Simulation summary

Compound & Case & Functional & Isotropic ¹¹B hyperfine coupling constant [MHz] & ¹¹B anisotropic hyperfine constant b (A∥ = a + 2b) [MHz] & e²qQ/h for ¹¹B [MHz] & ∫(ρ↑ − ρ↓) dV over the atom's Voronoi cell [electrons] \\
\hline
hexagonal boron nitride & Be_{B}-N_{B}, at the measured lattice, charge 0, spin 1/2, about Cs symmetry, nucleus: B with 3 N at 1.43 to 1.46 Å, 2.48 Å from the atom with the most spin & DD-PBE0 on HSE06 geometries & -3.90 & -1.66 & 3.40 & 0.032 \\